Computed values

Crystal & Case & Functional & Remark & Quadrupole coupling C_Q of ⁷¹Ga [MHz] \\
\hline
amorphous Ga-Zn oxide (Ga:Zn = 5:1) & Ga atom (bonded to 4 O; 3.88 Å from the defect) at an O vacancy holding one H (charge +1; as H on metal; the missing O was bonded to 2 Ga and 1 Zn; nearest metals Ga at 1.6 Å, Zn at 2.3 Å, Ga at 2.8 Å, Ga at 2.8 Å and Ga at 3.2 Å) & HSE06 on r²SCAN geometries & such values missed their lab check; a learned potential made the glass; the sign means little, as η is near 1 & 12.8 \\